Calculated properties

crystal; space group; theory; net magnetization [μB/atom]
Ni₈Pt₂Pd; C2/m, No. 12; HSE06; 0.7